First-principles data

L12 Cu3Pt
functional: SevenNet-l3i5 (machine-learned potential)
bulk modulus: 169 GPa

rhombohedral Nb2CN (No. 166)
functional: LAK
calculated bandgap: 0.00 eV